(100) NbWSi₄ surface in C2/m, thickness t = 4.0 Å; rev-vdW-DF2 (remark: doubtful: it includes the strain energy of another functional's geometry); surface energy σ: 2.27 J m⁻²
SnSe, slab model of the (001) surface, approximately 12 Å thick, with Te on the outermost Se sites; r2SCAN+rVV10; calculated energy band gap: 0.00 eV
YIn₃N₄ in Pm3̄m, neutral N vacancy (next to 4 In and 2 Y), cell size N_atoms = 32; DFT (LDA); average displacement of first-nearest-neighbor atoms away from the defect site: 0.029 Å; maximum displacement of a host atom from its unrelaxed position: 0.057 Å
(001) ordered Si₀.₅Ge₀.₅ surface in C2/m, 6.7 Å layer with hydrogen surface passivation; HSE06@PBE; valence band maximum below the vacuum level: 5.39 eV
YSc₃B₈ in P6/mmm; DFT (LDA) (remark: doubtful: it includes the strain energy of another functional's geometry); enthalpy of mixing ΔH_mix from the P6/mmm end members YB₂ and ScB₂: 24.89 meV atom⁻¹
(101̄1) hcp Rh surface in P6₃/mmc, thickness t = 6.2 Å; DFT-PBE (remark: doubtful: it includes the strain energy of another functional's geometry); surface energy σ: 2.08 J m⁻²
Au₅InSn₆ in C2/m, Pb substituting for Sn (next to 6 Au), 8.33% Pb-doped; DFT-PBE; density of states N(E) averaged over approximately EF ± 0.4 eV: 0.414 states/eV per atom
ordered Mg₀.₂Cd₀.₄Hg₀.₄S₀.₄Te₀.₆ in Cm; DFT (LDA); average volume per atom: 28.7 A^3/atom